Simulation summary

PET-MAD-S 1.6 (machine-learned potential) gives Lu4Sb3P (Pm-3m) an incompressibility of 72 GPa. r2SCAN+rVV10 predicts that Sc3BBi (Pm-3m, no. 221) (remark: doubtful: differences from other cells or methods may come from unequal k-meshes, smearings or other settings) has an incompressibility of 84 GPa.